When Ni3GeSi5 (P-3m1) is calculated with r²SCAN, the volumetric mass density is 5.35 g cm⁻³, the formation energy with respect to competing phases is 35 meV per atom, the energy of cohesion is 4.88 eV atom⁻¹ and the DOS at the Fermi level is 0.28 per eV per atom.

When V5O12 (Pmmn, no. 59) is calculated with r²SCAN, the volumetric mass density is 3.50 g cm⁻³, the formation energy with respect to competing phases is 45 meV per atom, the energy of cohesion is 5.84 eV atom⁻¹ and the DOS at the Fermi level is 0.20 per eV per atom.

We ran r²SCAN on Ti6O (P-31c, no. 163) and found that its volumetric mass density is 4.73 g cm⁻³, its formation energy with respect to competing phases is -12 meV per atom, its energy of cohesion is 5.31 eV atom⁻¹ and its DOS at the Fermi level is 0.53 per eV per atom.

We ran rev-vdW-DF2 on BOI (Pnma) and found that its volumetric mass density is 3.65 g cm⁻³ and its formation energy with respect to competing phases is 73 meV per atom.

We ran r²SCAN on PtAlSi (Cmce) and found that its volumetric mass density is 8.75 g cm⁻³, its formation energy with respect to competing phases is 76 meV per atom, its energy of cohesion is 5.37 eV atom⁻¹ and its DOS at the Fermi level is 0.23 per eV per atom.

We ran r2SCAN+U on Mg21V2O24 (P2/m, no. 10) and found that its volumetric mass density is 3.72 g cm⁻³ and its formation energy with respect to competing phases is 23 meV per atom.

We ran r2SCAN+rVV10 on B9C2N9 (P1, no. 1) and found that its volumetric mass density is 2.33 g cm⁻³, its formation energy with respect to competing phases is 35 meV per atom and its energy of cohesion is 7.00 eV atom⁻¹.

We ran r²SCAN on Bi2WO6 (Aea2, no. 41) and found that its volumetric mass density is 9.23 g cm⁻³, its formation energy with respect to competing phases is -44 meV per atom and its energy of cohesion is 5.13 eV atom⁻¹. When Bi2WO6 (Pca21) is measured, the density is 9.5 g/cm³.

We ran r²SCAN on ZrIr (Pmma, no. 51) and found that its volumetric mass density is 12.83 g cm⁻³, its formation energy with respect to competing phases is 17 meV per atom, its energy of cohesion is 7.36 eV atom⁻¹ and its DOS at the Fermi level is 0.61 per eV per atom.

We ran r²SCAN on Ba2XeO6 (Fm-3m, no. 225) and found that its volumetric mass density is 5.79 g cm⁻³, its formation energy with respect to competing phases is 207 meV per atom and its energy of cohesion is 3.54 eV atom⁻¹.

We ran PBEsol on BaGe2 (P4332, no. 212) and found that its volumetric mass density is 5.77 g cm⁻³ and its formation energy with respect to competing phases is 33 meV per atom. As measured, BaGe2 (orthorhombic BaSi2 type, Pnma) has a density of 5.14 g/cm³.

When Sn3Ta2NbSe6 (P63, no. 173) is calculated with r2SCAN+rVV10, the volumetric mass density is 7.72 g cm⁻³, the formation energy with respect to competing phases is 27 meV per atom, the energy of cohesion is 4.88 eV atom⁻¹ and the DOS at the Fermi level is 0.39 per eV per atom.

When Cu5Sc3In2O10 (P-1, no. 2) is calculated with r²SCAN, the volumetric mass density is 5.32 g cm⁻³, the formation energy with respect to competing phases is 36 meV per atom and the energy of cohesion is 5.29 eV atom⁻¹.

We ran r2SCAN+rVV10 on Cs2WO(O2)F4 (Cc) and found that its volumetric mass density is 5.43 g cm⁻³, its formation energy with respect to competing phases is 67 meV per atom and its energy of cohesion is 4.80 eV atom⁻¹.

We ran r²SCAN on Sc4Hf8Ta4C15 (R-3m, no. 166) and found that its volumetric mass density is 10.75 g cm⁻³, its formation energy with respect to competing phases is 0 meV per atom, its energy of cohesion is 7.82 eV atom⁻¹ and its DOS at the Fermi level is 0.14 per eV per atom.

When KLiSr2(O2)F4 (Cmc21) is calculated with r2SCAN+rVV10, the volumetric mass density is 3.66 g cm⁻³ and the energy of cohesion is 4.59 eV atom⁻¹.

We ran r²SCAN on A15 Mo3Pt and found that its volumetric mass density is 12.95 g cm⁻³, its formation energy with respect to competing phases is 67 meV per atom, its energy of cohesion is 5.73 eV atom⁻¹ and its DOS at the Fermi level is 0.94 per eV per atom.

We ran r2SCANh on Cu6Cd5PdAl6S18 (Cm, no. 8) and found that its volumetric mass density is 4.07 g cm⁻³.

We ran r2SCAN+U on Ni16Si7PoO32 (P-43m, no. 215) and found that its volumetric mass density is 5.67 g cm⁻³ and its formation energy with respect to competing phases is 21 meV per atom.

When CaPdAs (I41md, no. 109) is calculated with r2SCAN+rVV10, the volumetric mass density is 5.81 g cm⁻³, the formation energy with respect to competing phases is -27 meV per atom, the energy of cohesion is 4.29 eV atom⁻¹ and the DOS at the Fermi level is 0.31 per eV per atom.

When Ir2Mo3O12 (R-3c, no. 167) is calculated with r2SCAN+U, the volumetric mass density is 4.84 g cm⁻³ and the formation energy with respect to competing phases is 61 meV per atom.

We ran r2SCAN+rVV10 on In4GaAs5 (Imm2, no. 44) and found that its volumetric mass density is 5.57 g cm⁻³, its formation energy with respect to competing phases is 10 meV per atom and its energy of cohesion is 3.26 eV atom⁻¹.

We ran r²SCAN on Cu4GaTi3Ru4O24 (Immm, no. 71) and found that its volumetric mass density is 5.69 g cm⁻³, its formation energy with respect to competing phases is 65 meV per atom, its energy of cohesion is 5.00 eV atom⁻¹ and its DOS at the Fermi level is 0.30 per eV per atom.

When ScCo (Pm-3m, no. 221) is calculated with r²SCAN, the volumetric mass density is 5.58 g cm⁻³, the formation energy with respect to competing phases is -78 meV per atom, the energy of cohesion is 4.67 eV atom⁻¹ and the DOS at the Fermi level is 0.29 per eV per atom.